DFT results

## Sr3AuIn3Ge2 [P-62m], (10-10) surface, 6.5 Å film
r2SCAN results
surface energy per unit area: 0.86 J/m2

## Al3PdZr2 [P6_3/mmc], Li_Pd center, substituted fraction x = 1/6
r2SCAN results
ΔE_sub: 1.94 eV